Simulation summary

Q: What does DFT (PBEsol) give for Ir$_{2}$O$_{6}$Os (P4$_{2}$/mnm)?
A: The elastic shear modulus is 108 GPa and the Young's modulus is 288 GPa.

Task: estimate the DFT (r2SCAN) result for MgZn2GaN3 (R3m).
Answer: elastic shear modulus 77 GPa and Young's modulus 197 GPa

Q: What does DFT (r2SCAN) give for AgBi$_{2}$Cd$_{2}$Na$_{3}$O (Immm)?
A: The elastic shear modulus is 18 GPa and the Young's modulus is 46 GPa.

Task: estimate the r²SCAN+U result for La$_{5}$O$_{12}$Ti$_{3}$ (P2$_{1}$/c).
Answer: elastic shear modulus 56 GPa and Young's modulus 149 GPa

Task: estimate the DFT (PBEsol) result for Fe$_{8}$Nb$_{3}$Zr (P$\bar{4}$m2).
Answer: elastic shear modulus 101 GPa and Young's modulus 262 GPa

Task: estimate the DFT (r2SCAN) result for Al$_{8}$Ga$_{6}$RuSc$_{16}$Si (Fm$\bar{3}$m).
Answer: elastic shear modulus 41.5 GPa and Young's modulus 107 GPa

Task: estimate the DFT (r2SCAN) result for V4CP2 (Pbam).
Answer: elastic shear modulus 117 GPa and Young's modulus 293 GPa

Q: What does DFT (r2SCAN) give for Co$_{2}$PdZn$_{2}$ (P4/nmm)?
A: The elastic shear modulus is 58 GPa and the Young's modulus is 154 GPa.